When TiTaNi2Si4 (P2/m) is calculated with MACE-MPA-0 (machine-learned potential), the Hill-averaged shear modulus G_H is 69.73 GPa and the VRH Young's modulus is 183.0 GPa.